{"compound": "Au4NaKRb2Se2S2", "space_group": "Imm2, no. 44", "method": "WC", "remark": "doubtful: it includes the strain energy of another functional's geometry", "mixing energy relative to RbKAu2SeS and RbNaAu2SeS in the Amm2 structure [meV atom⁻¹]": 3.897}